DFT results

[vdW-DF-cx] YSbO4 [Cmmm] (remark: doubtful: it includes the strain energy of another functional's geometry): ΔE_f = -2.32 eV/atom
[PET-OMat-S+D3(BJ) (machine-learned potential)] In2Ga3AsBi4 [R3m]: single-crystal elastic constant C44 = 15.52 GPa, Voigt-Reuss-Hill Poisson ratio ν_VRH = 0.314, longitudinal sound velocity v_l (polycrystalline) = 3.043 km s⁻¹, transverse wave speed c_T in a polycrystalline solid = 1.584 km s⁻¹, θ_D from the mean sound velocity = 164.9 K
[TM] MgHfIrAl [F-43m]: electron effective mass = 1.28 m_e
[WC] orthorhombic Cu2GeSe3 [Imm2], +0.5% biaxial strain in the (010) plane: DOS within ~0.2 eV of E_F = 0.166 states/eV per atom